Within r2SCAN, a regular near-interface C-C bond in SiO2/polar-face 4H-SiC (model 4) (1.1 Å into the 4H-SiC from interface 1, the Si face, (0001), of 4H-SiC against SiO2, total charge 0, reaction: C-C + H2O → C-OH + H-C) (remark: one path at one site in one model; not checked against measurements) is found to have an ETS − E(site⁰) − E(H2O, gas) of 3.20 eV and a final-state energy relative to the isolated neutral site and gas-phase H2O of 1.24 eV.
Intact adsorbed NH on (2×1)-reconstructed Si0.5Ge0.5(100) with each dimer atom capped by a single H (coverage 0.82 per nm²) was studied in r²SCAN on r²SCAN+rVV10 geometries (remark: one random arrangement of the alloy; at best metastable, as a reacted form is lower; a bond of the surface opens), where its change in the vacuum energy level from the adsorbate-free to the adsorbate-covered surface equals 0.25 eV.
Within rev-vdW-DF2, the reaction Si3H8* + Cl* → SiH3SiH2SiH2* + HCl* on Si-terminated PtSi(011) (axes b < a < c) precovered with 6.3 Cl per nm² (1.58 nm² cell) is found to have a TS Si···H distance (bond cleavage) of 2.20 Å, a TS H···Cl distance (bond formation) of 1.71 Å, a ν‡ (magnitude of the imaginary frequency, fixed slab) of 637 cm⁻¹, a net QTAIM charge on the adsorbate in the transition state of 0.14 e and a ZPE(TS) − ZPE(reactant state) of -0.08 eV.
An O atom (bonded to 2 In and 2 Zn at 1.91 to 2.22 Å) in amorphous In-Zn oxide (In:Zn = 5:1) (defect-free, quenched sample 6) was studied in LAK on r²SCAN geometries (remark: such values missed their lab check; a learned potential made the glass), where its NQCC C_Q for ¹⁷O equals -2.18 MHz.